DFT results

- Ru (P63/mmc, hexagonal), ordered W-for-Ru substitution (1 per 16 Ru sites), Ru15W (P-6m2), uncharged cell, stretched in the [0001] direction with all other strains free to relax: RPBE true tensile stress (at 14.1% tensile strain) 37.7 GPa, true tensile stress (at 14.4% tensile strain) 37.3 GPa, true tensile stress (at 15% tensile strain) 36.8 GPa
- bare monoclinic HfO2(001), surface Hf atom (bonded to 5 O, and to F of the adsorbate; 0.9 Å below the adsorbate-free surface's top heavy atom) beside intact adsorbed SF6, coverage 0.95 per nm²: PBEsol ΔSCF on r²SCAN+rVV10 geometries (remark: its lab check passed, but had no case like this; the surface is metastable, as it has a lower form; less sure for a transition metal in a compound) core-level Hf 4f7/2 binding-energy shift (relative to the substrate's own line) 0.12 eV
- Al2Lu (Fd-3m), added Lu atom, having taken the site of one Al, which it pushed off: PBEsol + dilute-defect thermodynamics (remark: not checked against measurements; may not be converged with the cell's size) effective formation energy at low temperature (stoichiometric crystal) 4.66 eV
- beta-Ga2O3, N–vacancy complex (N_O–V_O), on O bonded to 4 Ga at 2.01 Å on average and O bonded to 3 Ga at 1.87 Å on average, magnetization 1 μB per cell at charge +2 and 0 μB per cell at charge +1, not the lowest-energy form at charge +1: HSE06 (remark: such values missed their lab check) relaxation energy (charge +2, from the geometry of charge +1) 1.10 eV, Huang Rhys factor (charge +2, from the geometry of charge +1) 25, effective phonon energy (charge +2, along the +2/+1 configuration coordinate) 38 meV, relaxation energy (charge +1, from the geometry of charge +2) 1.12 eV, Huang Rhys factor (charge +1, from the geometry of charge +2) 25, effective phonon energy (charge +1, along the +2/+1 configuration coordinate) 39 meV
- amorphous Si40C44H60 (SiC:H, [H] = 42 at.%), reaction Si-C + H2S → Si-SH + H-C of one molecule with one Si-C bond, attack at Si in 4-fold C coordination, breaking a typical 1.9 Å bond to C, which has 2 H and 2 Si nearest neighbors and bond angles of 106°, 108° and 109° with that bond: r²SCAN on r²SCAN+rVV10 geometries (remark: the same calculation in r2SCAN+rVV10 missed its lab check on reaction energies; the glass is a bond-switching model) reaction energy (from the free gas and the empty glass, negative if favourable) 2.64 eV
- indium gallium oxide (amorphous, 2 In per 1 Ga), O atom (neighbours In at 2.05 Å (which has 7 O), In at 2.09 Å (5 O), Ga at 2.11 Å (5 O), In at 2.14 Å (5 O); 2.52 Å from the defect) at interstitial H (charge -1; as H on metal; nearest metals Ga at 1.6 Å, In at 2.1 Å, In at 2.6 Å, In at 3.2 Å and In at 3.5 Å): r²SCAN (remark: such values missed their lab check; a learned potential made the glass; usually not the lowest form at this charge) quadrupole coupling C_Q of ¹⁷O 2.16 MHz, field-gradient asymmetry η 0.51
- H-capped Si(110) (one H per first-layer Si) functionalized with 2.4 F per nm² by displacement of H, recoil ejection of F from the surface, fluorine at the very top of the slab, attached through 1 F–Si bond, recoiling perpendicularly outward, 0 K, 1.25 nm² cell: r²SCAN molecular dynamics (remark: this method missed its lab check on differences between elements' cohesive energies) threshold recoil energy 6.93 eV, ratio of the threshold recoil energy to the frozen-atom removal energy 1.20
- zinc blende GaN with Sr on 4.17% of the cation sites and Ti on 4.17% of the cation sites, stress-free, one quasi-random Ga44Sr2Ti2N48 cell: r²SCAN (remark: not checked against measurements) energy relative to the wurtzite phase 35.4 meV per formula unit
- SiGe (F-43m) with Zn on 1.56% of the Ge sites (3.7×10²⁰ cm⁻³), ordered alloy, periodic array of neutral dopants, at the undoped r2SCAN lattice, no spin-orbit coupling: r²SCAN (remark: not checked against measurements) shift of the valence band edge on doping (aligned at the host's cores) 0.173 eV, spectral weight kept by the valence band edge 81 %, share of the valence band edge on Zn 5.8 %, shift of the conduction band edge on doping (aligned at the host's cores) 0.042 eV, spectral weight kept by the conduction band edge 99 %, share of the conduction band edge on Zn 0.4 %
- non-crystalline In–Ga–Zn oxide with [In]:[Ga]:[Zn] = 10:1:1, O atom (of those within 4 Å) whose 1s level changes most at an O vacancy (charge +2): r²SCAN with a full core hole (remark: such values missed their lab check; a learned potential made the glass; some sites aren't minima in HSE06; some sites include a lasting rearrangement of the glass) shift of the centroid of the O K-edge absorption (relative to the same atom without the defect, mean over 33 sites) -0.12 eV, shift of the centroid of the O K-edge absorption (relative to the same atom without the defect, lowest of 33 sites) -0.87 eV, shift of the centroid of the O K-edge absorption (relative to the same atom without the defect, highest of 33 sites) 0.74 eV, scatter (1σ) of the shift of the centroid of the O K-edge absorption (over 33 sites) 0.30 eV, shift of the centroid of the O K-edge absorption (relative to the same atom without the defect, mean over the 3 sites where it's bonded to 2 In, 1 Ga and 1 Zn) -0.39 eV, shift of the centroid of the O K-edge absorption (relative to the same atom without the defect, mean over the 6 sites where it's bonded to 3 In) 0.08 eV
- Pmc21 MgZnO2 doped with 2.6×10^21 cm^-3 Sn on Zn sites (12.5% substitution), ordered alloy, neutral dopants in a periodic supercell, undoped r2SCAN lattice parameters, without SOC: r²SCAN (remark: not checked against measurements; the host is distorted throughout the cell) shift of the valence band edge on doping (aligned at the host's cores) -0.062 eV, spectral weight kept by the valence band edge 75 %, share of the valence band edge on Sn 0.1 %
- bare tetragonal W2N(001), of the β-Mo2N type, etch step HBr(g) → Br (on 2 W) + H (on 1 W) (HBr splitting its H-Br bond, starting over W and N), A = 1.46 nm² per surface cell: r²SCAN+rVV10 (remark: not checked against measurements; the surface is metastable, as it has a lower form) reaction energy (from the separated reactants to the product) -3.16 eV
- SrTiO3 in the cubic Pm-3m structure with 6.25% of the Ti atoms replaced by Ce (1.0×10²¹ cm⁻³), neutral dopants in a periodic supercell, undoped r2SCAN lattice parameters, without SOC: LAK on r²SCAN geometries (remark: not checked against measurements; forms that distort the whole host were lower) shift on doping of the lowest level into which the conduction band edge splits 0.058 eV, spectral weight of the lowest level into which the conduction band edge splits 76 %, shift on doping of the second-lowest level into which the conduction band edge splits 0.370 eV, spectral weight of the second-lowest level into which the conduction band edge splits 20 %
- surface step Al(CH3)3* + Ti(CH3)Cl3* → Al(CH3)3Cl* + Ti(CH3)Cl2* on the aluminum-terminated (110) face of Al3Ti: optB88-vdW//rev-vdW-DF2 (remark: this method puts whole depositions too far uphill) reaction energy (each species adsorbed separately) 0.53 eV
- AlN, Sb on the N site, charge +1, spin 1/2, about C3v symmetry, nucleus: N with 4 Al at 1.87 to 1.92 Å, 3.29 Å from the atom with the most spin, mean of 3 alike: HSE06 isotropic ¹⁴N hyperfine coupling a 6.26 MHz, axial ¹⁴N hyperfine coupling b (A∥ = a + 2b) 1.98 MHz, quadrupole coupling eQVzz/h of ¹⁴N 0.44 MHz, field-gradient asymmetry η 0.38, net spin on the atom (in its Voronoi cell) 0.039 electrons, net s spin on the atom (in its PAW sphere) 0.003 electrons
- cubic Y2O3 (Ia-3, cubic), F–F complex (F_O–F_O), charge +1, spin 1/2, about C1 symmetry, nucleus: O with 4 Y at 2.19 to 2.33 Å, 2.19 Å from the atom with the most spin: r²SCAN on HSE06 geometries (remark: this charge is never the stable one) quadrupole coupling eQVzz/h of ¹⁷O -0.91 MHz, net spin on the atom (in its Voronoi cell) 0.048 electrons
- LaCl3 (10-10), ligand transfer Cl* + HCOOH → HCOO* + HCl, which hands HCOO to a top La atom (originally bonded to 8 Cl), A = 1.96 nm² per surface cell: r²SCAN+rVV10 (remark: this method missed its lab check on barriers) activation barrier (from the adsorbed state) 1.34 eV, transition-state energy (relative to the separated reactants) 0.21 eV, reverse barrier (from the adsorbed state) 0.85 eV
- the reaction Ir(hfac)(CO)2* → Ir(CO)2* + hfac* on Ir(211) precovered with 7.7 O per nm², 1.82 nm² cell, hfac: hexafluoroacetylacetonate: harmonic transition-state theory on RPBE//rev-vdW-DF2 (remark: may be too fast, as any rise to the separated fragments isn't counted) log10 of the reaction probability per collision from the gas (300 °C, if the layer doesn't block it) -24.6
- reaction of WHF5 with H2 to form WH2F4 and HF in the gas phase: ωB97X-D3(BJ) activation entropy at 298 K and 1 bar (from separated reactants, singlet path) -128.0 J/(mol K), zero-point contribution to the activation enthalpy (from separated reactants, singlet path) 15.8 kJ/mol
- non-crystalline In–Ga–Zn oxide with [In]:[Ga]:[Zn] = 2:3:1, O vacancy with one H 2.3 Å away (charge 0; as H on metal; the missing O was bonded to 2 Ga and 1 Zn; the metals nearest to the vacant site are Ga at 1.6 Å, Zn at 2.6 Å, Ga at 2.9 Å, Zn at 3.4 Å and Ga at 3.4 Å): r²SCAN (remark: not checked against measurements; a learned potential made the glass; this form is never the stable one in HSE06) standard deviation of the whole ESR pattern from In, Ga and H hyperfine splittings 139.0 mT, standard deviation of the whole ESR pattern from In, Ga and H hyperfine splittings (without the nucleus that adds most) 31.4 mT, participation ratio of the spin (as a share of a cell of about 170 atoms) 0.020
- Ca-Ta co-doped m-Hf0.5Zr0.5O2 (P21/c), 3.12 cat% Ca and 6.25 cat% Ta, unstressed, disorder represented by a single Zr15Hf14Ta2CaO64 quasirandom cell: HSE06 (remark: not checked against measurements) mean optical permittivity 4.41
- rutile SnO2 (P42/mnm, tetragonal), C on the O site, charge state -1, 1 unpaired electron, free-carrier scattering neglected, defect concentration 1×10²⁰ cm⁻³, directionally averaged: PBEsol (partly with r²SCAN force constants) + T-matrix and Boltzmann transport (remark: the same calculation in r2SCAN missed its lab check on dopants that give free carriers; the defect's scattering is probably a little low; leaves out scattering by the defect's spin or reorientation) lattice thermal conductivity at 200 K 54.7 W/(m K), lattice thermal conductivity at 400 K 25.0 W/(m K), lattice thermal conductivity at 600 K 16.1 W/(m K)
- V substituted at the Ru position in non-crystalline Ru80P20, averaged over sites: PBEsol on r²SCAN geometries (remark: not checked against measurements; a learned potential made the glass; sites were chosen for an easy hop of the host's atom) binding energy to a neighbouring Ru vacancy (positive if they attract) 0.00 eV, barrier to hop into a neighbouring Ru vacancy 0.70 eV
- amorphous Si2N2O surface with 1.7 NH2/nm², 3.4 OH/nm² and 3.4 NH/nm², etch step (*N)(*O)2Si(NH2) + H2O(g) → (*N)(*O)Si(NH2)(OH) + *OH (H2O breaking the Si-O back bond), 1.18 nm² slab cell, reaction at the Si with starting bonds of 1.63 and 1.64 Å to O and 1.71 and 1.72 Å to N, of which the 1.63 Å one is cleaved: r²SCAN+rVV10 (remark: its edge-sharing tetrahedra may be unusually reactive; one patch of a glass that a learned potential made; one site of one small amorphous model; the surface is metastable, as it has a lower form) calculated gap of the thin slab with its surface states (with the products adsorbed) 4.32 eV